[LAK on r2SCAN geometries] amorphous In-Ga oxide (In:Ga = 1:5), O atom (bonded to 4 Ga; 3.66 Å from the defect) at interstitial H (charge -1; as a hydroxyl; nearest metals Ga at 2.2 Å, Ga at 2.4 Å, In at 2.7 Å, In at 3.0 Å and Ga at 3.2 Å) (remark: such values missed their lab check; a learned potential made the glass; metals trap two of the electrons, and in HSE06 such forms are almost never as stable as charge +1; includes a lasting rearrangement of the glass): ¹⁷O NMR quadrupolar coupling parameter C_Q = -4.01 MHz
[r2SCAN+rVV10] hydroxylated (0001) slab of wurtzite ZnO (bridging OH: 5.6 nm⁻²), surface Zn atom (bonded to 3 O, and to O of the adsorbate; 1.5 Å below the adsorbate-free surface's top heavy atom) beside the adsorbed product of the step O-Sn(iPr)(NMe2)2* + H2O → O-Sn(iPr)(NMe2)(OH)* + HNMe2 (earlier: Sn(iPr)(NMe2)3 binds at O-H and loses NMe2 as HNMe2), coverage 0.92 per nm² (remark: the slab has an unscreened polarization field; the product may have lower forms): minimum bond distance r_min(Zn–O) = 1.93 Å, longest Zn–O bond length = 1.96 Å, Zn–O bond length to the adsorbate = 1.99 Å
[DFT (r2SCAN)] polar orthorhombic (Pca21) Hf0.5Zr0.5O2 with uncompensated vacancies on 3.12% of the O sites, (001) film at -2% biaxial strain, one quasi-random Hf16Zr16O62 cell (remark: not checked against measurements): mean strain-clamped static permittivity, electronic plus ionic = 22.0, static dielectric constant normal to the film at fixed strain = 23.5, mean optical dielectric constant = 5.27, clamped static relative permittivity along a (long axis) = 19.5, static dielectric constant along b at fixed strain = 23.2, εcc(0) at fixed strain, c being the polar axis = 23.5
[RPBE//r2SCAN+rVV10] ZrN(100) + 2.4 I/nm² (adsorbed on the bare surface), 0.84 nm² cell: electronic work function = 4.36 eV, work-function difference, modified minus unmodified surface = 2.23 eV
[harmonic transition-state theory on RPBE//rev-vdW-DF2] the reaction Ru(EtCp)2* → Ru(cyclo[C(CHCH3)CHCHCHCH])(EtCp)* + H* on Al-terminated RuAl(100) precovered with 1.2 (EtCp) per nm², 1.61 nm² cell (remark: the layer rearranges into a higher form than its reference, and a lower one may exist; the search may have missed a lower arrangement of the layer; may be too fast, as any rise to the separated fragments isn't counted; the reactant is unbound in this method, so this means little): log10 of the forward rate constant in s⁻¹ at 200 °C = -5.8, log10 of the forward rate constant in s⁻¹ at 300 °C = -2.6, log10 of the forward rate constant in s⁻¹ at 400 °C = -0.4
[DFT-PBEsol] hydroxyl-covered (0001) face of alpha-Al₂O₃ with 15.3 bridged OH groups/nm², band of the O-H stretch of hydrogen-bonded OH bonded to two Al (2 modes per cell) at the reacting site before the step O-H* + (O)2HfCl2* → (O)3HfCl* + HCl (earlier: HfCl4 binds at O-H and loses Cl as HCl, then the grafted group loses Cl as HCl to another O-H), 1.4 nm² cell (remark: not checked against measurements; rough, from few k-points): IR intensity per cell summed over both in-plane directions = 930 km/mol
[HSE06 on r2SCAN geometries] amorphous ternary oxide containing gallium and zinc in a mole ratio of 1 to 1, O atom (bonded to 3 Ga at 1.87 to 1.94 Å), defect-free, quenched sample 4 (remark: such values missed their lab check; a learned potential made the glass): ¹⁷O NMR quadrupolar coupling parameter C_Q = 5.46 MHz
[ωB97X-D3(BJ)] gaseous RhH(EtCp)F(CO): permanent electric dipole moment (μ) = 4.86 D
[DFT-PBEsol] amorphous InGaZnO4 with 6.9 OH per nm², band of the Al-O stretch of O bonded to Al, In and Zn (mixed with the Zn-O stretch of O bonded to Al, In and Zn; the higher in wavenumber of 2 such; one mode per cell) at the reacting site after the step O-H* + O-AlCl2* → (O)2AlCl* + HCl (earlier: AlCl3 monomer binds at O-H and loses Cl as HCl), 1.2 nm² cell (remark: not checked against measurements; one small patch, and a learned potential made the glass; other bonds also changed, which the equation doesn't show; the product may have lower forms; rough, from few k-points): IR intensity per cell summed over both in-plane directions = 71 km/mol
[ωB97X-D3(BJ)] reactant-side complex in the gas-phase protolytic ligand exchange ScBr₃ + (CH₃)₂NNH₂ → Sc(CH₃N(CH₃)NH)Br₂ + HBr, singlet: H–Br separation for the bond created by the reaction = 2.91 Å, H–Br Mayer BO (bond made in the reaction) = 0.00
[HSE06-D3(BJ)//r2SCAN+rVV10] bulk LaCl3 in P63/m, etch reaction LaCl3(s) + 2 THF(g) → LaCl3(THF)2(g) (remark: only r2SCAN+rVV10 has a lab check's verdict): overall ΔE per removed atom = 1.28 eV
[ωB97M-V/SMD//B3LYP-D4 with no outer waters] aqueous conversion of [Hf(C3H6NO3)(OH)3(H2O)] (distorted octahedral, singlet, ligand bound by 1 alcohol O and 1 carboxyl O, protonated at amine N) to [Hf(C3H7NO3)(OH)4(H2O)] (octahedral, singlet, ligand bound by 1 carboxyl O, protonated at alcohol O and amine N), balanced by liquid water; ligand, in any protonation state: L-serinate (remark: not checked against measurements): ΔG°(25 °C) = 11.5 kJ mol⁻¹